Computed values

## dissociation of Si(CH3)2(OC(CH3)(CHC(CH3)(O)))* into acac* and Si(CH3)2* on the Co(0001) surface, acac: acetylacetonate
rev-vdW-DF2 results
remark: not checked against measurements
reaction energy with each species adsorbed separately: 0.11 eV